First-principles data

Calculations on Ba$_2$NbS$_2$Se$_2$ in I4/mmm with DFT-LDA yield a formation energy per atom of -1.7 eV per atom. With r²SCAN, we obtain for Au$_3$Cu in P4/mmm a formation energy per atom of 0.0 eV per atom. Measurements on Au3Cu (phase not stated) find a formation enthalpy of -16.1 kJ/mol (298 K). Calculations on In$_2$Al$_5$P$_3$Sb$_4$ in R3m with SevenNet-0 (machine-learned potential) yield a formation energy per atom of -0.2 eV per atom. With r²SCAN, we obtain for TaAu3 in P63/mmc a formation energy per atom of 0.1 eV per atom.